Calculated properties

- cyclo[CH(SiI$_{2}$)CHCHCHCH]/tetragonal MoSi$_{2}$(112) (Si-terminated): r²SCAN+rVV10//rev-vdW-DF2 (remark: the same calculation in rev-vdW-DF2 missed its lab check; the surface itself rearranges) reaction energy of formation from gaseous HI, SiH$_{4}$, CH$_{4}$ and H$_{2}$ 2.51 eV
- oxidation of the Ge-Si bond in the SiGe cluster model Ge(OH)$_{2}$F-SiH$_{3}$ by aqueous peracetic acid, stepwise oxidation mechanism, 3 additional explicit waters, etchant concentration 1 mol/L: LC-ωPBE-D3(BJ)/SMD//B3LYP-D4 (remark: this method missed its lab check; the change with temperature is unreliable; a lower path may exist; ωB97M-V's barriers for Ge and SiGe are far above those from measured etch rates) log10 of the per-bond transition state theory rate in s⁻¹ at 80 °C in 1 M etchant -0.4
- aqueous Si(OH)$_{3}$-CH$_{2}$SiH$_{3}$ + H$_{3}$O⁺ acid hydrolysis reaction (Si–C cleavage, cluster model of SiC or SiCO), explicit solvation by 2 extra waters, 1 molar etchant, dissociative channel: DLPNO-CCSD(T)/CBS//B3LYP-D4 plus ωB97M-V/SMD solvation (remark: this method missed its lab check; probably too high, as the hydronium must stay beside the bond) ΔG(separated reactants → reactant complex) at 25 °C 27.6 kJ/mol, Gibbs free energy of the first transition state (H transfer) relative to the separated reactants at 25 °C 155.7 kJ/mol, G$_{rel}$ of the first intermediate (uncleaved bond) at 25 °C, referenced to the free reactants 126.2 kJ/mol, relative Gibbs free energy of intermediate 2 at 25 °C (bond broken and not replaced, separated reactants = 0) 103.6 kJ/mol, relative Gibbs energy of the third transition state (Si-O bond formation, 25 °C, separated reactants = 0) 120.8 kJ/mol, free energy of the product complex with respect to the isolated reactants at 25 °C -48.0 kJ/mol
- the gas-phase dissociative ionization e⁻ + SiH2Br2 → SiH2Br⁺ + Br + 2 e⁻: B2GP-PLYP-D3(BJ)//ωB97X-D3(BJ) (remark: not checked against measurements) E$_{th}$ (thermochemical, 0 K) 11.61 eV